DFT results

formula  system  method  remark  defect transition level (+2/-1) above E<sub>V</sub> of Al<sub>0.25</sub>Ga<sub>0.75</sub>N [eV]  conduction band minimum of Al<sub>0.25</sub>Ga<sub>0.75</sub>N minus the (+2/-1) charge transition level [eV]  (+2/-1) charge transition level above the VBM of amorphous SiO<sub>2</sub> [eV]  E<sub>c</sub> − E(+2/-1), amorphous SiO<sub>2</sub> [eV]
an Al vacancy near the interface of SiO2 on the polar faces of Al0.25Ga0.75N  0.6 Å into the Al0.25Ga0.75N from interface 1, the metal face, (0001), of Al0.25Ga0.75N against SiO2, at a site bonded to 3 N + 1 O  HSE  one site in one model; includes a wider rearrangement of the stack; this method missed its lab check  1.68  2.04  2.66  4.81